{"compound": "a free-standing (101) film of 8 cation layers cut from polar orthorhombic (Pca21) ZrO2", "system": "polar axis c, with 1 × (O replaced by 2 F) on each face per 37 Å² cell, faces named by its polarization as cut", "method": "one-shot HSE06 on r²SCAN+rVV10 orbitals and geometries", "remark": "not checked against measurements; the film left that phase as it relaxed, and what it became depends on the search; the bare film is only metastable", "ΔE_rxn per O exchanged for 2 F (clean-slab reference, HF consumed, H2O formed, negative if favored) [eV]": -3.570}
{"compound": "unsupported 6-cation-layer (001) slab cleaved from ferroelectric o-Hf0.5Zr0.5O2 (Pca21)", "system": "polar axis c, Hf and Zr in alternate planes, with 2 × (O replaced by NH) on each face per 26 Å² cell, faces named by its polarization as cut", "method": "r²SCAN+rVV10", "remark": "not checked against measurements; the film left that phase as it relaxed, and what it became depends on the search; rough, as the bare film leaves this phase", "reaction energy ΔE per replacement of O with NH on the pristine film, consuming NH3 and releasing H2O (negative if favourable) [eV]": 1.049}
{"compound": "a free-standing (011) film of 8 cation layers cut from polar orthorhombic (Pca21) HfO2", "system": "polar axis c, 1×2 cell, with 1 × (OH⁻ added on the positive face and H⁺ added on the negative face) per 74 Å² cell", "method": "r²SCAN on r²SCAN+rVV10 geometries", "remark": "not checked against measurements; includes the effect of the field from its faces' net charge; the bare film is only metastable", "energy of reaction of the pristine film with H2O, per charge pair formed on its faces (negative if exothermic) [eV]": -3.462}